DFT results

Task: estimate the DFT-HSE06 result for Sn3AsO4F3 (R3).
Answer: theoretical smallest direct gap 4.681 eV